{"formula": "polar Pca2₁ Hf₀.₅Zr₀.₅O₂ containing Sr on 3.12% of cation sites together with compensating O-site vacancies on 1.56% of O sites", "case": "(001) thin film, +1% epitaxial strain, one Zr₁₆Hf₁₅SrO₆₃ SQS supercell, lowest unconstrained path found for ferroelectric switching of 32 f.u.", "xc": "r²SCAN+rVV10", "remark": "not checked against measurements", "energy barrier for polarization reversal [meV per formula unit]": 30.2}
{"formula": "wurtzite AlN alloyed with Ca and Zr at 8.33% and 8.33% of the cation sites, respectively", "case": "biaxially strained (-1%) (0001) film, single Al₄₀Ca₄Zr₄N₄₈ SQS, coherent polarization reversal through the layered hexagonal phase", "xc": "DFT-PBEsol", "remark": "not checked against measurements", "energy barrier for polarization reversal [meV per formula unit]": 389.4, "energy difference between the reversed and initial states at fixed dopant positions [meV per formula unit]": 15.8, "half of the polarisation reversal 2P_s along the c-axis [μC/cm²]": 126.6}
{"formula": "wurtzite AlN alloyed with Mg and Ti at 16.7% and 16.7% of the cation sites, respectively", "case": "biaxially strained (+2%) (0001) film, single Al₃₂Mg₈Ti₈N₄₈ SQS, coherent polarization reversal through the layered hexagonal phase", "xc": "r²SCAN+rVV10", "remark": "not checked against measurements", "energy barrier for polarization reversal [meV per formula unit]": 123.7, "energy difference between the reversed and initial states at fixed dopant positions [meV per formula unit]": -1.7, "half of the polarisation reversal 2P_s along the c-axis [μC/cm²]": 112.6}
{"formula": "HfO₂:Ce (Pca2₁, Ce on 12.5% of cation sites)", "case": "(001) epitaxial film, biaxial strain of +2%, alloy modelled by one Hf₂₈Ce₄O₆₄ SQS, spatially uniform switching where the spacer layers turn polar and the polar layers turn into spacers", "xc": "DFT-PBEsol", "remark": "not checked against measurements", "energy barrier for polarization reversal [meV per formula unit]": 16.4, "energy difference between the reversed and initial states at fixed dopant positions [meV per formula unit]": 4.4, "half of the polarisation reversal 2P_s along the c-axis [μC/cm²]": 42.1}
{"formula": "polar orthorhombic ZrO₂ (space group Pca2_1) with 3.12% of the cations replaced by Ba and 3.12% by Mo", "case": "stress-free, one Zr₃₀BaMoO₆₄ SQS, homogeneous ferroelectric reversal along the tetragonal-mediated path", "xc": "DFT-PBEsol", "remark": "not checked against measurements", "energy barrier for polarization reversal [meV per formula unit]": 27.3, "energy difference between the reversed and initial states at fixed dopant positions [meV per formula unit]": -12.1, "half of the polarisation reversal 2P_s along the c-axis [μC/cm²]": 52.2}
{"formula": "Sr-doped, O-deficient Pca2_1 HfO₂ with Sr on 3.12% of cation sites and O vacancies on 1.56% (charge-compensating) plus 3.12% (uncompensated) of the O sites", "case": "zero pressure, single Hf₃₁SrO₆₁ SQS realization, uniform (no nucleation or domain walls) switching via Pbcm with through-plane O displacement past the cations", "xc": "DFT-PBEsol", "remark": "not checked against measurements", "energy barrier for polarization reversal [meV per formula unit]": 157.7, "energy difference between the reversed and initial states at fixed dopant positions [meV per formula unit]": 12.9, "half of the polarisation reversal 2P_s along the c-axis [μC/cm²]": 65.6}
{"formula": "polar orthorhombic ZrO₂ (space group Pca2₁)", "case": "(011) film at -2% in-plane biaxial strain, single-domain switching, cross-plane oxygen motion through Pbcm", "xc": "DFT (r2SCAN)", "remark": "not checked against measurements", "energy barrier for polarization reversal [meV per formula unit]": 135.6, "half of the polarisation reversal 2P_s along the c-axis [μC/cm²]": 65.6}
{"formula": "wurtzite GaN alloyed with Zn and Ti at 16.7% and 16.7% of the cation sites, respectively", "case": "biaxially strained (-2%) (0001) film, single Ga₃₂Zn₈Ti₈N₄₈ SQS, coherent polarization reversal through the layered hexagonal phase", "xc": "r²SCAN+rVV10", "remark": "not checked against measurements", "energy barrier for polarization reversal [meV per formula unit]": 519.3, "energy difference between the reversed and initial states at fixed dopant positions [meV per formula unit]": 0.1, "half of the polarisation reversal 2P_s along the c-axis [μC/cm²]": 138.7}